Computed values

crystal & symmetry & system & functional & remark & result \\
\hline
In3SnPSe3 & P3m1 & - & r2SCAN with independent particles and HSE06's gap & - & difference in optical absorption threshold between polarizations 0.86 eV \\
Ti-Tc-Zn compound Ti$_{5}$Tc$_{2}$Zn & P4/mmm, No. 123 & wavelength: 633, thickness: 10 & r2SCAN, from the optical spectrum & - & ω$_{p}$,intra 3.79 eV \\
rubidium chromium fluoride RbCrF$_{4}$ & P4/mmm, No. 123 & - & r2SCAN meta-GGA & - & mass per unit volume 3.79 g/cc; cohesive energy per atom 4.42 eV/atom \\
IrBeSi & F-43m & - & DFT (PBEsol) & - & net magnetization 0.00 μ_B/atom \\
K$_{2}$Ga$_{2}$As$_{2}$O$_{7}$ & Imm2, No. 44 & - & r2SCAN meta-GGA & - & mass per unit volume 3.41 g/cc; energy relative to competing phases 23 meV per atom; cohesive energy per atom 4.36 eV/atom \\
KGeAs & P6$_{3}$mc, No. 186 & - & r2SCAN meta-GGA & - & computed E$_{gap}$ 0.61 eV \\
rhombohedral K$_{2}$Sn$_{2}$O$_{3}$ & R$\bar{3}$m, No. 166 & - & r2SCAN meta-GGA & without LO-TO splitting & highest Γ-point phonon frequency 720 cm^-1 \\
LaScS3 & Pnma & - & at 0 K, the Pockels tensor & - & maximum r$_{ij}$^S 0.00 pm/V; maximum clamped n³r/ε (ε along the applied field) 0.00 pm/V; maximum clamped electro-optic figure of merit n³r 0.0 pm/V \\